InPO$_4$·H$_2$O (P-1, #2) was studied in hybrid DFT (HSE06), where its theoretical band-gap energy equals 5.56 eV.
Within r2SCAN+rVV10, with independent particles, Hf$_2$Sb$_3$Te (P2$_1$/m, #11) is found to have a thin-film extinction coefficient (k) at λ = 193 nm of 2.58 and a refractive index n of the film at 193 nm of 1.30.
Li2ZrP2 (P-3m1) was studied in TASK, where its theoretical TASK lowest direct band gap minus fundamental band gap equals 0.84 eV.
LiCaAs (Pnma, #62) was studied in strained cells' stresses (r2SCAN), where its input longitudinal modulus for the AMSET calculation equals 94 GPa.
BeZnSi$_2$P$_4$ (I-4, #82) was studied in time-dependent r2SCAN, where its main EELS peak energy (TDDFT) equals 18.4 eV.
Within Boltzmann equation in r2SCAN, Cu3GaS4 (I-42m) (remark: without scattering by electrons; metallic, and in good metals electrons carry most of the heat; the lattice part leaves out scattering by electrons, so may be too high) is found to have a r²SCAN Wiedemann-Franz electronic thermal conductivity κ$_{el}$ at 300 K of 26.00 W m-1 K-1, a κ$_L$ anisotropy (max/min) at 300 K from the r²SCAN phonon BTE of 1.07, a κ$_{lat}$ along the lowest-conductivity axis (T = 300 K, BTE, r²SCAN) of 21.03 W m-1 K-1 and a lattice thermal conductivity (κ$_{xx}$ + κ$_{yy}$ + κ$_{zz}$)/3 at 300 K (r2SCAN, BTE) of 21.50 W m-1 K-1.
Within DFT (r2SCAN), SrC4O4 (I4/mcm) is found to have a magnetic moment per atom of 0.00 μB per atom.
Within Boltzmann equation in r2SCAN+U, with Ba's mass set to 40, BaNiTeO$_6$ (P312, #149) (temperature: 300, mass of: Ba, mass: 40.0) is found to have a r2SCAN+U Boltzmann-transport lattice thermal conductivity κ$_{lat}$ at 300 K, averaged over x, y and z, with the mass of one element artificially changed of 11.36 W m-1 K-1, a largest eigenvalue of the κ$_l$ tensor at 300 K (Peierls–Boltzmann equation, r2SCAN+U, mass of one species rescaled) of 14.30 W m-1 K-1, a κ$_{lat}$ along the lowest-conductivity axis (T = 300 K, BTE, r²SCAN+U, mass of one atomic species changed) of 5.48 W m-1 K-1, a κ$_L$,max/κ$_L$,min at 300 K with the mass of one element modified (r²SCAN+U, BTE) of 2.61, a mean lattice thermal conductivity κ$_l$ at 300 K with all elements monoisotopic and one assigned a different mass (Boltzmann transport, r2SCAN with a Hubbard U) of 11.53 W m-1 K-1 and a mean relative phonon linewidth at 300 K (BTE, r2SCAN+U, one element's mass changed) of 0.82 %.